Simulation summary

Formula	Space group	System	Theory	Result
ordered VFe₂Ge₀.₅Si₀.₅	Pmmm	-	r2SCAN+DMFT at 600 K with a fixed double counting	change in resistivity ρ on lowering the assumed scattering rate from Γ to Γ/10 25 %; paramagnetic-state electron thermal conductivity at 600 K from dynamical mean-field theory 17.3 W/m·K
FeSeS	P2₁3	-	HSE06 hybrid DFT	computed lowest direct bandgap 1.78 eV
LiMg₂Sc₂AsS₄	C2/m	-	r2SCAN+rVV10	bulk modulus B0 74 GPa
ZnTiMoO₆	R3	gap: own, wavelength: 532, thickness: 500	r2SCAN with independent particles and r2SCANh's gap	variation of the optical absorption onset with polarisation 0.02 eV; α(532 nm) 0.00 per μm; maximum theoretical power conversion efficiency (PCE) of a solar absorber layer 500 nm thick 0.0 %; high-frequency dielectric constant ε∞ in the independent-particle approximation 5.17; reciprocal dispersive power 18.2
AgZnPS₄	I4̄	(3 0 1)-oriented surface	r2SCAN+rVV10	surface energy σ 0.4 J/m2
Pb₄Sn₂TaSbO₁₃	P2₁	-	r2SCAN meta-GGA	total magnetic moment per atom 0.0 μB per atom
Pd3Zn	P4/mmm	(110) surface	DFT-LDA	work function Φ 5.3 eV
ZrMnCo4Ga2	R-3m	-	phonons alone in PBEsol, with the spins held in order, at 300 K	ρph(300 K) 35.51 μΩ cm